Simulation summary

Within r2SCAN ΔSCF, P on Si's site next to interstitial H in HfSiO4 [I41/amd] (charge 0, atom: Hf with 8 O at 2.10 to 2.29 Å, 3.1 Å from the defect) (remark: such values missed their lab check, which had only other elements; the frozen core may make Hf's shifts 10 to 20% too large) is found to have a binding-energy shift of the Hf 4f photoemission peak from its position in the defect-free material of -0.27 eV, a Hf 4f BE shift due to initial-state effects, relative to the perfect lattice of -0.26 eV and a final-state contribution to the Hf 4f core-level shift relative to the perfect crystal of -0.01 eV. Within PBEsol ΔSCF on HSE06 geometries, a Hf atom (bonded to 6 O at 1.93 to 2.57 Å; 4.6 Å from the defect's centre; 1.4 Å into the orthorhombic Hf0.5Zr0.5O2 from the interface) at an O vacancy with added H (charge +3; 1.4 Å into the amorphous SiO2 from the interface) in a stack of layer of (100)-oriented o-Hf0.5Zr0.5O2 with an amorphous SiO2 underlayer (remark: atoms' shifts narrowly missed their lab check; one small model of the interface; the alloy is an ordered stand-in; includes a wider rearrangement of the stack; atoms move off their sites; the passivant doesn't stay bonded at the defect; the frozen core made Hf's shifts 21% too large in test molecules) is found to have a Hf 4f core-level binding-energy shift relative to the mean line inside the defect-free orthorhombic Hf0.5Zr0.5O2 of 0.33 eV, an initial-state term of the Hf 4f binding-energy shift relative to the average line in the orthorhombic Hf0.5Zr0.5O2 without the defect of 0.19 eV and a Hf 4f ΔBE, final-state part (ref. mean line inside defect-free o-Hf0.5Zr0.5O2) of 0.14 eV. A Hf atom (bonded to 5 O at 1.95 to 2.24 Å and 1 F at 2.18 Å; bonded to the added F; 2.3 Å into the amorphous HfO2 from the interface) at an O vacancy with added F (charge +1; 1.0 Å into the amorphous HfO2 from the interface) in a stack of a-HfO2-coated MoS2 monolayer was studied in r2SCAN ΔSCF on HSE06+D3(BJ) geometries (remark: atoms' shifts narrowly missed their lab check; one small model of the interface; the frozen core made Hf's shifts 21% too large in test molecules), where its ΔBE (Hf 4f, same atom, with defect minus without) equals 0.69 eV. Within HSE06 ΔSCF, a Hf atom (bonded to 6 O at 2.00 to 2.33 Å; 2.2 Å from the defect's centre; at the interface) at an O vacancy (charge +2; 0.1 Å into the amorphous HfO2 from the interface) in a stack of amorphous HfO2 on amorphous In3GaZn2O8 (remark: atoms' shifts narrowly missed their lab check; one small model of the interface; includes a wider rearrangement of the stack; atoms move off their sites; the frozen core made Hf's shifts 21% too large in test molecules) is found to have a Hf 4f binding energy shift relative to the average inside the defect-free amorphous HfO2 of 0.32 eV. Within r2SCAN ΔSCF, a Hf atom (bonded to 5 O at 1.99 to 2.41 Å and 1 Mo at 3.44 Å; 2.0 Å from the defect's centre; 2.6 Å into the monoclinic HfO2(010) from the electrode's outer plane) at an O vacancy (1.7 Å into the monoclinic HfO2(010) from the electrode's outer plane) in a stack of Mo(110)/m-HfO2(010)/Mo(110) stack with 5.6 extra O atoms per nm² (remark: atoms' shifts narrowly missed their lab check; one small model of the interface; a final state screened by an electron from the metal, up to 1 eV under the poorly screened one; the shift's zero is unsure by a few tenths of an eV; the frozen core made Hf's shifts 21% too large in test molecules) is found to have a Hf 4f BE shift (zero at the mean line of defect-free monoclinic HfO2(010), 3–5.5 Å from the metal) of -0.85 eV. Within HSE06 ΔSCF on r2SCAN geometries, a lanthanum-for-zirconium substitution next to an oxygen vacancy defect in HfZrO4 [Pc] (polar orthorhombic phase, Hf and Zr in alternate (001) planes, charge -1, on the O site with 2 Zr at 2.04 to 2.16 Å and 1 Hf at 2.13 Å, atom: Hf with 6 O at 2.05 to 2.26 Å, 2.2 Å from the defect) (remark: such values missed their lab check, which had only other elements; the frozen core may make Hf's shifts 10 to 20% too large) is found to have a binding-energy shift of the Hf 4f photoemission peak from its position in the defect-free material of -1.12 eV. A lutetium-for-hafnium substitution in baddeleyite-type HfO2 (charge -1, atom: Hf with 7 O at 2.03 to 2.25 Å, 3.3 Å from the defect) was studied in HSE06 ΔSCF on r2SCAN geometries (remark: such values missed their lab check, which had only other elements; the frozen core may make Hf's shifts 10 to 20% too large), where its binding-energy shift of the Hf 4f photoemission peak from its position in the defect-free material equals -0.31 eV. Within r2SCAN ΔSCF on HSE06 geometries, a Hf atom (bonded to 1 F at 1.95 Å and 5 O at 1.98 to 2.40 Å; bonded to the added F; 0.6 Å into the amorphous HfO2 from the interface) at an O vacancy with added 2 F (charge 0; 1.4 Å into the amorphous InGa3Zn2O8 from the interface) in a stack of amorphous HfO2 on amorphous InGa3Zn2O8 (remark: atoms' shifts narrowly missed their lab check; one small model of the interface; includes a wider rearrangement of the stack; the frozen core made Hf's shifts 21% too large in test molecules) is found to have a Hf 4f binding energy shift relative to the average inside the defect-free amorphous HfO2 of 0.27 eV. Within HSE06 ΔSCF on HSE06+D3(BJ) geometries, a Hf atom (bonded to 6 O at 1.95 to 2.68 Å; 2.5 Å from the defect's centre; 2.5 Å into the amorphous HfO2 from the interface) at an O vacancy (charge +2; 1.1 Å into the amorphous HfO2 from the interface) in a stack of a-HfO2-coated WS2 monolayer (remark: atoms' shifts narrowly missed their lab check; one small model of the interface; atoms move off their sites; the defect has rebonded away from its first site; the frozen core made Hf's shifts 21% too large in test molecules) is found to have a ΔBE (Hf 4f, same atom, with defect minus without) of 0.97 eV. Within HSE06 ΔSCF on r2SCAN geometries, a hafnium-for-silicon substitution next to a phosphorus-for-silicon substitution in β-Si3N4 (charge +1, atom: Hf with 5 N at 1.98 to 2.78 Å, part of the defect) (remark: such values missed their lab check, which had only other elements; the frozen core may make Hf's shifts 10 to 20% too large) is found to have a Hf 4f XPS chemical shift vs. Hf on the Si site (q = 0) of 0.67 eV.